DFT results

Sr2MgPt4Al3 in P-4m2, No. 115 | DFT-r2SCAN | interband ε_2 at 0.5 eV: 66 | interband ε_2 at 0.75 eV: 58 | interband ε_2 at 1 eV: 35 | interband ε_2 at 1.25 eV: 26 | interband ε_2 at 1.5 eV: 18 | interband ε_2 at 2 eV: 14
SrVF5 in P2_1/c, No. 14 | r2SCAN+U | elastic tensor component C46: 0.1 GPa